Computed values

Calculations on a bilayer of α-In2Se3 (fourfold side down) on α-In2Se3 (fourfold side up) midway between AcBbA BcCaB and AcBbA CaAbC stacking (under a vertical pressure of 1 GPa, sites lettered from the bottom, anions in capitals) with r2SCAN+rVV10 (remark: not checked against measurements; a layer's own planes slip at some shifts, so it may keep its form only by symmetry) yield an energy (enthalpy) relative to AcBbA BcCaB stacking of 31.63 meV per unit cell and a van der Waals gap (distance between facing atomic planes) of 3.082 angstrom.